First-principles data

Formula & Symmetry & Case & Method & Remark & Result & experiment \\
\hline
Ba3P4 & #43 & - & DFT (r2SCAN) & - & calculated least direct gap 0.69 eV & - \\
CsAuTe2Se(010) & #15 & - & r²SCAN+rVV10 & - & surface energy 0.2 J/m2 & - \\
PrNi5B2 & #71 & - & DFT (r2SCAN) & - & density 8.20 g/cm³; energy above competing phases 52 meV/atom; states at Fermi level 0.45 per eV per atom & - \\
FeCo4 & #87 & - & DFT (r2SCAN) & - & largest atomic moment 3.00 μB; magnetisation 2.21 T; size of the spin polarisation at Fermi level 64 %; lead of parallel spins over the best other order 197 meV per magnetic atom & Fe0.2Co0.8 (alloy): saturation moment per atom 1.95 μB \\
LiMg2IO6(10-17) & #146 & - & DFT (r2SCAN) & may be polar & surface energy 1.1 J/m2 & - \\
OsPt15B16 & Cm & - & DFT (r2SCAN) & - & magnetic moment 0.0 μB/atom & - \\
manganese ferrocyanide & #162 & Ca interstitial (Ca_i) & DFT (r2SCAN) & with one Mn atom pushed out of its site, with the framework broken & binding energy of one added Ca atom 1.14 eV & - \\
Fe11Ti5O24 & #1 & - & r²SCAN+U & - & formation energy -2.2 eV/atom & - \\
CaCu & P21/m & - & DFT (r2SCAN) & - & density 3.65 g/cm³; energy above competing phases -10 meV/atom; cohesive energy 3.10 eV/atom; states at Fermi level 0.48 per eV per atom & density 3.53 g/cm³ (β, X-ray diffraction) \\
Zn2SeS & #115 & - & r²SCAN+D4 & - & bulk modulus 74 GPa & - \\
LaPd6As4 & #187 & - & DFT (r2SCAN) & - & density 9.38 g/cm³; energy above competing phases 58 meV/atom; cohesive energy 4.25 eV/atom; states at Fermi level 0.46 per eV per atom & - \\
Y3ZrO6 & #148 & - & r²SCAN+rVV10 & - & volume 14 Å³/atom & - \\